Computed values

With r2SCAN, we obtain for La₂Hf₂O₅Se₂ [I4/mmm] an εs of 15.5.
With BEEF-vdW, we obtain for BiSeO [I4/mmm] a mh* (harmonic average over directions) of 0.650 m_0.